Computed values

CsRbIn2Br6 (#8) | PET-OMat-S+D3(BJ) (machine-learned potential) | formation energy: -1.4 eV per atom
YVSe4 (#141) | LDA | formation energy: -1.0 eV per atom
Ni5Pt3Al2 (#6) | r²SCAN | formation energy: -0.4 eV per atom
strontium aluminum niobate (#225) | SevenNet-0 (machine-learned potential) | formation energy: -3.0 eV per atom
TiNbRu4Al2 (#123) | r²SCAN | formation energy: -0.8 eV per atom
Ag2GaAl2 (#10) | vdW-DF-cx (remark: doubtful: it includes the strain energy of another functional's geometry) | formation energy: 0.1 eV per atom
K2InLiTeSe (#24) | GGA-PBEsol | formation energy: -0.8 eV per atom
Sc2TaC2 (C2/c) | GGA-PBEsol | formation energy: -0.7 eV per atom
VPd5 (#65) | LDA (remark: doubtful: it includes the strain energy of another functional's geometry) | formation energy: -0.2 eV per atom
ordered In0.5Al0.5S (#46) | PBEsol+D3(BJ) (remark: doubtful: it includes the strain energy of another functional's geometry) | formation energy: -0.8 eV per atom
BaPt4Al (#216) | optB86b-vdW | formation energy: -0.5 eV per atom
Cr4N (#65) | SCAN+rVV10 | formation energy: 0.1 eV per atom
RuIr2 (#63) | HSE06 (remark: doubtful: it includes the strain energy of another functional's geometry) | formation energy: 0.0 eV per atom
WTiC2 (#157) | rev-vdW-DF2 | formation energy: 0.0 eV per atom
ScGaTe3 (#36) | optB88-vdW | formation energy: -0.8 eV per atom
LaCu2Al (P63/mmc) | r2SCAN+D3(BJ)-ATM | formation energy: -0.3 eV per atom
NbRuAl2 (P4/mmm) | MACE-MPA-0 (machine-learned potential) | formation energy: -0.5 eV per atom
Lu2Rh3Ge (R-3m) | GGA-PBEsol | formation energy: -0.9 eV per atom
Rb2ZrBr5I (#107) | PET-MAD-S 1.6 (machine-learned potential) | formation energy: -1.9 eV per atom
InPO4 (C2221) | SevenNet-0+D3(BJ) (machine-learned potential) | formation energy: -2.0 eV per atom
Ta3Ge5As (#5) | PET-OMat-S (machine-learned potential) | formation energy: -0.2 eV per atom
TiRhP (#216) | RPA@r2SCAN | formation energy: -1.0 eV per atom
ScSbSe (#129) | HSE06 | formation energy: -1.2 eV per atom
GaAl3PAs3 (#160) | HSE06 (remark: doubtful: it includes the strain energy of another functional's geometry) | formation energy: -0.6 eV per atom
Zr4AuInN2 (#187) | GGA-PBEsol | formation energy: -1.2 eV per atom
strontium monoaluminate (#62) | optB86b-vdW (remark: doubtful: it includes the strain energy of another functional's geometry) | formation energy: -3.2 eV per atom [lab value: SrAl2O4 (α, P21): formation enthalpy -2338.9 kJ/mol (298 K)]
CrIn4 (#229) | GGA-PBEsol | formation energy: 0.1 eV per atom
Ta2ZrMoC4 (#47) | BEEF-vdW | formation energy: -0.5 eV per atom
MgHg2ZnTe4 (#160) | r²SCAN | formation energy: -0.5 eV per atom
MnVCo6In4 (C2/m) | SevenNet-0 (machine-learned potential) | formation energy: 0.0 eV per atom
ordered Ca0.8Ba0.2Te (#139) | r²SCAN | formation energy: -1.9 eV per atom
TaMo7 (Cmmm) | r²SCAN | formation energy: -0.1 eV per atom